compound, symmetry, system, functional, remark, result
dangling bond of N3≡Ga• type near the SiO2 interface with both polar faces of Al0.25Ga0.75N, -, "0.6 Å into the Al0.25Ga0.75N from interface 1, the metal face, (0001), of Al0.25Ga0.75N against SiO2, total charge 0, reaction: Ga-F + H2O → Ga-OH + HF", r²SCAN+rVV10 + transition-state theory with a kT/h prefactor, one path at one site in one model; not checked against measurements, "common logarithm of the forward rate coefficient in s⁻¹, with zero-point correction, at 125 °C -1.4; common logarithm of the forward rate coefficient in s⁻¹, with zero-point correction, at 400 °C 4.7"
SnF4 (001), -, "ligand transfer F* + GeCl4 → Cl* + GeFCl3, which hands Cl to a top Sn atom (originally bonded to 6 F), cell area 1.65 nm²", r²SCAN+rVV10, not checked against measurements, "adsorption energy of the unreacted molecule (negative = exothermic) -0.41 eV; reaction energy at infinite separation of both reactants and products -0.22 eV; ΔE_rxn (separated reactants → adsorbed products, before desorption) -0.76 eV; desorption energy of the volatile product 0.54 eV"
glassy Ga2O3, -, "reaction Ga-O + H2 → Ga-H + H-O of one molecule with one Ga-O bond, at a typical 1.92 Å bond making Ga–O–Ga angles of 113° and 115°, target Ga bonded to 5 O, leaving O to 3 Ga", rev-vdW-DF2 on r²SCAN+rVV10 geometries, not checked against measurements; a learned potential made the glass; the search is unsure in glasses with a metal, energy of the unreacted molecule adjacent to the bond vs. the isolated molecule and guest-free glass 0.72 eV
(001)-oriented polar orthorhombic HfO2 (space group Pca2_1) between short-circuited titanium-terminated TiN(111) electrodes, -, "8 cation planes thick, rock-salt TiN strained to fit the film, abrupt single-domain model, polarization counted from cubic fluorite, with 1/2 O removed and 1/2 F added for each outermost cation at its top interface, polarized away from the top interface", PBEsol on r²SCAN+rVV10 geometries, not checked against measurements, change in conduction band offset at the top electrode relative to the stoichiometric interface 0.18 eV
InGaZnO4, "P2/m, monoclinic", "defect pair of W substituting for In and Hf substituting for In, ordered cations, on the In site with 6 O neighbours (mean 2.19 Å) and the In site with 6 O neighbours (mean 2.19 Å), spin 1 μB at q = +3 and 2 μB at q = +2, metastable configuration at q = +3", DD-r²SCAN, the pair isn't bound at some charges, mass-weighted lattice relaxation ΔQ between the +3 and +2 charge states 2.19 amu^½ Å; largest atomic displacement between the +3 and +2 charge states 0.11 Å
elementary step SiH2I2* → SiH2I* + I* on the Si termination of Mo3Si(110) at 14.8 nm⁻² F precoverage, -, A = 1.35 nm², harmonic transition-state theory on RPBE//rev-vdW-DF2, "the surface itself rearranges; the layer rearranges into a lower form than its reference; an adsorbed state may be short-lived; it may split as it lands; the layer has a lower arrangement that the search missed; counts from the reactant's rearranged layer; the top may be too high, as its layer is in a higher form than the reactant's; may include a further rebuilding of the surface; only an estimate, as no saddle converged; the reactant is unbound in this method, so this means little", base-10 logarithm of the forward reaction rate constant in s⁻¹ at 200 °C -28.5; base-10 logarithm of the forward reaction rate constant in s⁻¹ at 300 °C -21.5; base-10 logarithm of the forward reaction rate constant in s⁻¹ at 400 °C -16.6
amorphous gallium-zinc oxide (1:5 Ga:Zn), -, "Zn atom (neighbours O at 1.95, 1.97, 1.99 and 2.02 Å; nearest metal Zn at 2.90 Å; 2.44 Å from the defect) at interstitial H (charge +1; as a hydroxyl; nearest metals Zn at 2.4 Å, Zn at 2.6 Å, Zn at 3.1 Å, Ga at 3.1 Å and Zn at 3.1 Å)", r2SCAN, "not checked against measurements; a learned potential made the glass; without the cell's charged background, about 0.2 eV higher per unit of positive charge; with the core hole its sign may differ", initial-state chemical shift of the Zn 1s binding energy from its mean in the defect-free film 0.23 eV; initial-state Zn 1s core-level binding energy shift relative to the same atom in the defect-free structure 0.26 eV
adsorbate-free Cu(100), -, "C atom (in CH3In; bonded to 3 H and In) of reacted InMe3 (split into CH3In (on Cu) and 2 × CH3 (on Cu)), adsorbed at an areal density of 0.99/nm²", r²SCAN+rVV10, other products may be lower, bond distance R(C–H) 1.09 Å; bond distance R(C–In) 2.16 Å; height above the topmost non-hydrogen atom of the adsorbate-free surface 4.1 Å